r2SCAN on HSE06 geometries predicts that an interstitial N atom in 3C-silicon carbide (F-43m, no. 216) (3C polytype, charge 0, spin 1/2, about C2v symmetry, nucleus: C with 4 Si at 1.90 to 1.92 Å, 3.08 Å from the atom with the most spin, mean of 2 alike) (remark: in a test radical the isotropic part was over 25% off the all-electron value) has an A_iso(¹³C) of 6.29 MHz and a ¹³C anisotropic hyperfine parameter b (A∥ = a + 2b) of 1.13 MHz. rev-vdW-DF2 predicts that the reaction SiI3N(CH3)2* → SiI2N(CH3)2* + I* on Si-terminated NbSi2(10-12) (remark: not checked against measurements) has an energy of reaction with all species adsorbed separately of -1.73 eV.